Simulation summary

Calculations on neutral antisite Mg on the Si sublattice in Ir2MgSi in Fm-3m (32-atom cell, chemical potentials of the pure elements) with GGA-PBEsol yield a formation energy of -0.5 eV.